Simulation summary

Formula & Space group & Case & Functional & Remark & Result \\
\hline
Ge$_{2}$N$_{2}$O & Cmc2$_{1}$ & +2% (100) biaxial strain & GGA-PBE & doubtful & harmonic mean of the directional hole effective masses 1.753 m0; strain energy 6.684 meV/atom \\
LuYLa$_{2}$O$_{6}$ & P3m1 & +0.5% axial strain in the [0001] direction & AM05 & - & harmonic mean of the directional hole effective masses 1.099 m0 \\
moschelite (HgI) & I4/mmm & +1.5% axial strain in the [100] direction & r²SCAN+D3(BJ) & - & harmonic mean of the directional hole effective masses 0.579 m0; strain energy 0.041 meV/atom; σ$_{uniaxial}$ (tensile > 0) 0.028 GPa \\
Au$_{2}$Cs$_{2}$I$_{3}$Cl$_{3}$ & Fmm2 & -1.2% axial strain in the [001] direction & GGA-PBE & - & harmonic mean of the directional hole effective masses 0.301 m0; σ$_{uniaxial}$ (tensile > 0) -0.188 GPa \\
Zn$_{6}$CaO$_{7}$ & Imm2 & - & GGA-PBE & - & harmonic mean of the directional hole effective masses 1.230 m0 \\
SnWO5 & Pmn21 & - & GGA-PBEsol & doubtful & harmonic mean of the directional hole effective masses 2.340 m0 \\
TiSiO$_{4}$ & P$\bar{3}$m1 & external pressure of 6 GPa & LDA & - & harmonic mean of the directional hole effective masses 1.043 m0 \\
TiBa$_{3}$O$_{5}$ & I4/mcm & -1% (110) biaxial strain & GGA-PBE & doubtful & harmonic mean of the directional hole effective masses 1.238 m0 \\
NaReO4 & I41/a & - & GGA-PBE & doubtful & harmonic mean of the directional hole effective masses 4.032 m0 \\
Zn$_{2}$Cd$_{3}$S$_{3}$Se$_{2}$ & Cm & +0.75% axial strain in the [001] direction & optB88-vdW & - & harmonic mean of the directional hole effective masses 0.251 m0 \\
Al$_{2}$PAs & P3m1 & in the unit cell of Ga$_{2}$PAs & GGA-PBEsol & - & harmonic mean of the directional hole effective masses 0.336 m0 \\
ZnSrO$_{2}$ & P3m1 & external pressure of 0.5 GPa & GLLB-SC & doubtful & harmonic mean of the directional hole effective masses 2.659 m0 \\